Calculated properties

Fe2Pd5 in C2/c, (001) surface, 7.0 Å film | HSE06 hybrid DFT (remark: doubtful: it includes the strain energy of another functional's geometry) | surface energy per unit area: 1.57 J m-2